Simulation summary

With PW6B95-D3(BJ)//ωB97X-D3(BJ), we obtain for gaseous NiH2 (remark: a ground state's spin is unsure) an energy of the singlet relative to the triplet of 4.3 kJ/mol.

Calculations on gaseous Ni(Me-amd)(SiH3) (Me-amd: N,N'-dimethylacetamidinate) with PBE0-D3(BJ)//ωB97X-D3(BJ) (remark: the singlet is spin-contaminated, so the true gap may be twice this) yield an energy of the singlet relative to the triplet of 28.1 kJ/mol.